Computed values

Ba3GeS5 in Pnma, n-type conduction / HSE06 with spin–orbit coupling / peak relaxation-time-normalized power factor at 300 K 8.9 ×10¹⁰ W/(m K² s) / peak relaxation-time-normalized power factor at 600 K 20 ×10¹⁰ W/(m K² s) / peak relaxation-time-normalized power factor at 900 K 28 ×10¹⁰ W/(m K² s)
ThRhSb in F-43m, n-type conduction / r2SCAN with spin–orbit coupling (remark: The undoped crystal's own electrons and holes change the coefficient by 10 μV/K or more up to 10¹⁹ per cm³ at 900 K, and the second set's often at heavier doping and lower temperature too. Those values hang on the gap, and on giving electrons and holes the same relaxation time. HSE06 gives these bands a gap of 1.15 eV) / peak relaxation-time-normalized power factor at 300 K 19 ×10¹⁰ W/(m K² s) / peak relaxation-time-normalized power factor at 600 K 49 ×10¹⁰ W/(m K² s) / peak relaxation-time-normalized power factor at 900 K 79 ×10¹⁰ W/(m K² s)
Al4CON2 in I-42m, electrons / HSE06 with spin–orbit coupling / peak relaxation-time-normalized power factor at 300 K 2.6 ×10¹⁰ W/(m K² s) / peak relaxation-time-normalized power factor at 600 K 8.8 ×10¹⁰ W/(m K² s) / peak relaxation-time-normalized power factor at 900 K 19 ×10¹⁰ W/(m K² s)
TlCl2 in I4_1/a, holes in the valence band / HSE06 with spin–orbit coupling (remark: The holes are so heavy that they may hop rather than move in bands, which the calculation assumes) / peak relaxation-time-normalized power factor at 300 K 8.5 ×10¹⁰ W/(m K² s) / peak relaxation-time-normalized power factor at 600 K 12 ×10¹⁰ W/(m K² s) / peak relaxation-time-normalized power factor at 900 K 15 ×10¹⁰ W/(m K² s)
Ag2SiTe3 in Cc, n-type conduction / r2SCAN with spin–orbit coupling (remark: The undoped crystal's own electrons and holes change the coefficient by 10 μV/K or more up to 10¹⁹ per cm³ at 900 K, and the second set's often at heavier doping and lower temperature too. Those values hang on the gap, and on giving electrons and holes the same relaxation time. r2SCAN usually makes a gap too narrow. HSE06 gives these bands a gap of 0.94 eV) / peak relaxation-time-normalized power factor at 300 K 9.2 ×10¹⁰ W/(m K² s) / peak relaxation-time-normalized power factor at 600 K 20 ×10¹⁰ W/(m K² s) / peak relaxation-time-normalized power factor at 900 K 26 ×10¹⁰ W/(m K² s)
silica in R-3, holes in the valence band / HSE06 with spin–orbit coupling (remark: The holes are so heavy that they may hop rather than move in bands, which the calculation assumes) / peak relaxation-time-normalized power factor at 300 K 8.1 ×10¹⁰ W/(m K² s) / peak relaxation-time-normalized power factor at 600 K 9.4 ×10¹⁰ W/(m K² s) / peak relaxation-time-normalized power factor at 900 K 11 ×10¹⁰ W/(m K² s)
K(HF)(H2PO4) in P2_1/c, n-type conduction / HSE06 with spin–orbit coupling / peak relaxation-time-normalized power factor at 300 K 3.0 ×10¹⁰ W/(m K² s) / peak relaxation-time-normalized power factor at 600 K 8.5 ×10¹⁰ W/(m K² s) / peak relaxation-time-normalized power factor at 900 K 16 ×10¹⁰ W/(m K² s)
Ho(OH)3 in P63/m, electrons / r2SCAN with spin–orbit coupling / peak relaxation-time-normalized power factor at 300 K 3.0 ×10¹⁰ W/(m K² s) / peak relaxation-time-normalized power factor at 600 K 8.2 ×10¹⁰ W/(m K² s) / peak relaxation-time-normalized power factor at 900 K 14 ×10¹⁰ W/(m K² s)